First-principles data

Zr2Ni6Ge [P-3m1]; r²SCAN; (ρλ)_max (worst transport axis) 15.8 ×10⁻¹⁶ Ω m²
CdSO4 [Cmcm, orthorhombic]; r²SCAN; splitting of the top two valence bands 0.05 eV
SnTeS4 [P2/m, monoclinic]; r²SCAN+rVV10; electron effective mass 0.46 m_e
MgZr2TiN [P4/mmm]; r²SCAN; electric field gradient Vzz at N -1.98 ×10²¹ V/m²; quadrupole asymmetry parameter for nitrogen 0.00; N quadrupolar coupling constant CQ (absolute value) 0.979 MHz; highest nuclear quadrupole resonance frequency of nitrogen 0.734 MHz
Hf3ZrBi2P2 (hafnium zirconium bismuth phosphide) [P3m1, trigonal]; r²SCAN; density of states at the Fermi level with spin-orbit coupling 0.23 per eV per atom
Na5FeF8 [Cmmm]; r²SCAN+U; formation enthalpy -2.88 eV atom⁻¹
Li2CuBrCl2 [Cmc21, orthorhombic]; HSE06; theoretical electronic band gap 4.21 eV
GdThAs2 [R-3m]; r²SCAN+rVV10; minimum gadolinium–arsenic bond distance d_min 2.94 Å; minimum thorium–arsenic bond distance d_min 2.98 Å
LiSmSn2 intermetallic [Cmcm, orthorhombic]; r²SCAN; free-carrier plasma energy without interband screening 3.38 eV; lowest principal unscreened plasma frequency 1.95 eV; lowest plasmon excitation energy 13.45 eV; αs (opaque sample) 44 %; visible light transmittance of a 10 nm film 26 %; energy width ΔE of the hyperbolic window 0.00 eV
SrYAgTe2Se [Cmcm]; r²SCAN+rVV10 shifted to the HSE06 gap; n∞ 2.78; high-frequency relative permittivity 7.75; 589 nm refractive index 3.21; long-wavelength birefringence 0.079; birefringence Δn at 589 nm 0.278; energy at which direct absorption first reaches 1 per micrometre 2.04 eV
C12H9EuN2O8 [Cc, monoclinic], Eu-151 Mossbauer data; r²SCAN+rVV10; δIS (Eu, rel. to EuF3) 0.8 mm/s
KAcTiS4 (potassium actinium titanium sulfide) [P21/m, monoclinic]; r²SCAN; r²SCAN bandgap excluding SOC 2.51 eV